DFT results

PBEsol run on RbAgF2 (R-3m), (10-10) surface, 4.7 Å film finished: theoretical Eg^dir = 2.079 eV
HSE12s run on (100) Br2Li4O surface (I4/mmm, no. 139), thickness t = 7.8 Å finished: theoretical Eg^dir = 5.474 eV
HSE06 run on (100) Ba2O5RbTa surface (Immm, no. 71), thickness t = 4.0 Å finished: theoretical Eg^dir = 3.334 eV
HSE06 run on Hf3N4 (C2/m), (001) surface, 16.2 Å film finished: theoretical Eg^dir = 2.171 eV [measured: bulk Hf3N4 (cubic (c-Hf3N4), I-43d): band gap 1.8 eV]
optPBE-vdW run on Ga2AlBAs4 (Cm), (010) surface, 7.7 Å film finished: theoretical Eg^dir = 1.145 eV
HSE06 run on strontium carbonate (SrCO3) (Ama2, no. 40) finished: theoretical Eg^dir = 6.597 eV
HSE06 run on (100) In2N4ScY surface (I-4m2, no. 119), thickness t = 7.1 Å finished: theoretical Eg^dir = 1.991 eV
HSE06 run on (010) C3Si2Ti surface (Imm2, no. 44), thickness t = 9.6 Å finished: theoretical Eg^dir = 1.044 eV
PBEsol run on (100) MgSe3Zn2 surface (I-4m2, no. 119), thickness t = 6.1 Å finished: theoretical Eg^dir = 2.029 eV
HSE06+D3 run on PtS2Cl2 (C2/m), sheet, 4 layers finished: theoretical Eg^dir = 1.390 eV
HSE06+D3 run on InSbSeTe2 (R-3m, no. 166), ultrathin sheet, layer count 2 finished: theoretical Eg^dir = 1.109 eV
HISS run on (010) high-pressure orthorhombic iron tetraphosphide surface, thickness t = 10.1 Å finished: theoretical Eg^dir = 1.588 eV [measured: bulk FeP4 (monoclinic, P21/c): band gap 0.32 eV (300 K, thermal gap, twice the resistivity activation energy, resistivity vs temperature)]
LDA run on Sr2Zn2GeSn (P-6m2), (11-20) surface, 8.9 Å film finished: theoretical Eg^dir = 0.219 eV
HSE06 run on (100) Ba4BiOSb surface (I4mm, no. 107), thickness t = 5.2 Å finished: theoretical Eg^dir = 1.060 eV
LDA run on (010) PbSSeSn surface (Cm, no. 8), thickness t = 8.5 Å finished: theoretical Eg^dir = 1.063 eV
r2SCAN run on HfZr2SiC4 (P3m1), (11-20) surface, 5.2 Å film finished: theoretical Eg^dir = 0.282 eV